Phosphorus substituting for germanium (PGe) (site 1 of 5) in SnSi₆C₂Ge₅ (space group P1) (1 of 10 replaced) was studied in HSE06, where its density of states within about 0.4 eV of the Fermi level equals 0.109 states/eV per atom.

Y3Au4Ga2 (space group C2/m) was studied in r2SCAN, where its volume equals 21.0 Å³/atom.

Within r2SCAN, AgCuLa₂Ba₂O₈ (space group Amm2) is found to have a density of states within about 0.4 eV of the Fermi level of 0.246 states/eV per atom and an energy of mixing from BaLaCuO4 and BaLaAgO4 in the I4mm structure of -8.270 meV/atom.

Within PBEsol, Sc2SbTe (space group P4/mmm) is found to have an elastic Debye temperature of 300.1 K.

Within LDA, nitrogen substituting for sulfur (NS) (site 2 of 2) in W₃TaS₂Se₆ (space group P3m1) (1 of 6 replaced) is found to have a density of states within about 0.4 eV of the Fermi level of 0.255 states/eV per atom.

Within HSEsol+SOC, the (010) V₅Ge surface (space group Cmmm) (film thickness 12.2 Å) is found to have a calculated band gap of 0.00 eV.

Cu₄Sr₃As₄ (space group P3̄m1) was studied in HSE06, where its density of states within about 0.4 eV of the Fermi level equals 0.312 states/eV per atom.

Sc substituting for Ti in TiMoMn4 (space group F-43m) (1 in 4) was studied in HSE06, where its density of states within about 0.4 eV of the Fermi level equals 0.760 states/eV per atom.

Within HSE06, GaAgRbF₆ (space group C2) is found to have a density of states within about 0.2 eV of the Fermi level of 0.571 states/eV per atom.

A neutral Au vacancy in NbAu2 (space group I4/mmm) (27-atom cell) was studied in PBEsol+SOC, where its density of states within about 0.4 eV of the Fermi level equals 0.707 states/eV per atom.

Within r2SCAN, a neutral rhodium vacancy (VRh) (site 1 of 4) in PtRh₉Ru₂ (space group P4/mmm) (supercell size: 48 atoms) is found to have a mean outward shift of the defect site's first shell of neighbours of -0.018 Å and a largest shift of a host atom of 0.039 Å.

Within r²SCAN+rVV10, a neutral oxygen vacancy (VO) (site 10 of 10) in ordered Ta₀.₅Nb₁.₅O₅ (space group P1) (28-atom cell, μ_i = μ_i(pure element)) is found to have a formation energy of 5.76 eV.